DFT results

Q: What does hybrid DFT (HSE06) give for Mg-Ta co-doped m-HfO<sub>2</sub> (P21/c), 6.25 cat% Mg and 12.5 cat% Ta (stress-free, one quasi-random Hf26Ta4Mg2O64 cell) (remark: not checked against measurements)?
A: The shortest cell edge in the pseudocubic setting is 5.099 angstrom, the intermediate edge length of the pseudocubic cell is 5.149 angstrom and the largest pseudocubic lattice parameter is 5.282 angstrom.

Task: estimate the DFT (r2SCAN) result for monoclinic (P21/c) Hf<sub>0.5</sub>Zr<sub>0.5</sub>O<sub>2</sub> with Al on 6.25% and Si on 3.12% of cation sites and compensating vacancies on 1.56% of O sites (stress-free, one quasi-random Zr15Hf14Al2SiO63 cell) (remark: not checked against measurements).
Answer: shortest cell edge in the pseudocubic setting 5.123 angstrom, intermediate edge length of the pseudocubic cell 5.134 angstrom and largest pseudocubic lattice parameter 5.337 angstrom

Q: What does r2SCAN+rVV10 give for tetragonal (P42/nmc) HfO2 with La on 12.5% of the cation sites and Mo on 6.25% of the cation sites (stress-free, one quasi-random Hf26La4Mo2O64 cell) (remark: not checked against measurements; the tetragonal cell is distorted, and is tetragonal only on average)?
A: The shortest cell edge in the pseudocubic setting is 5.131 angstrom, the intermediate edge length of the pseudocubic cell is 5.135 angstrom and the largest pseudocubic lattice parameter is 5.307 angstrom.